| formula | space group | case | theory | remark | result |
|---|---|---|---|---|---|
| Pb6S3Se2Te | C2/m | - | DFT-HSE06 | doubtful | direction-averaged hole mass m$_h$ (harmonic mean) 0.143 m_e |
| orthorhombic K$_2$Pd$_3$Te$_4$ | Fmmm | - | r2SCAN+rVV10+SOC | doubtful: the gap is so narrow that the bands may be inverted | direction-averaged hole mass m$_h$ (harmonic mean) 0.552 m_e |
| rhombohedral ordered Hg$_{0.4}$Zn$_{0.6}$S | R3m | - | DFT-PBEsol | - | direction-averaged hole mass m$_h$ (harmonic mean) 0.218 m_e; G$_H$ 24.17 GPa; polycrystalline Young's modulus (Hill) 64.87 GPa; elastic constant C$_{11}$ 96.59 GPa; elastic constant C$_{12}$ 51.08 GPa |
| monoclinic AgAlTe$_2$O$_8$ | C2/m | - | DFT (LDA) | - | direction-averaged hole mass m$_h$ (harmonic mean) 2.603 m_e |
| rhombohedral NaAl$_2$BiO$_6$ | R3 | - | DFT-r2SCAN | doubtful | direction-averaged hole mass m$_h$ (harmonic mean) 2.932 m_e |
| CdZn2S3 | I-4m2 | +1.5% biaxial strain in the (001) plane | DFT-PBEsol | - | direction-averaged hole mass m$_h$ (harmonic mean) 0.342 m_e; E(ε) − E(0) 1.992 meV/atom; mean in-plane stress (negative in compression) 1.079 GPa |
| Na2LiSe3 | Cm | - | DFT-PBEsol | - | direction-averaged hole mass m$_h$ (harmonic mean) 1.071 m_e; G$_H$ 7.41 GPa; polycrystalline Young's modulus (Hill) 19.71 GPa; polycrystalline Poisson's ratio ν (Hill average) 0.329; longitudinal sound velocity v$_l$ (polycrystalline) 2.983 km s⁻¹ |
| AgAlSiO4 | I-4 | - | DFT (LDA) | - | direction-averaged hole mass m$_h$ (harmonic mean) 3.748 m_e |
| tetragonal Ca$_2$Sc$_2$O$_5$ | P4/mmm | - | DFT-r2SCAN | doubtful | direction-averaged hole mass m$_h$ (harmonic mean) 1.160 m_e |
| Ta2Nb2Co4Si3Ge | I-42m | - | mBJ | doubtful | direction-averaged hole mass m$_h$ (harmonic mean) 0.586 m_e |
| triclinic ordered BaTeSe$_{0.5}$S$_{0.5}$ | P1 | - | mBEEF | doubtful: the k-mesh, or the interpolation on it, may be too coarse | direction-averaged hole mass m$_h$ (harmonic mean) 0.036 m_e; energy relative to the composition-weighted average of Ba$_2$Se$_3$S and Ba$_2$Te$_3$S in their P1 forms 13.05 meV/atom |
| rhombohedral Na$_2$LiAu$_3$C$_6$ | R32 | - | DFT-r2SCAN | doubtful | direction-averaged hole mass m$_h$ (harmonic mean) 0.852 m_e |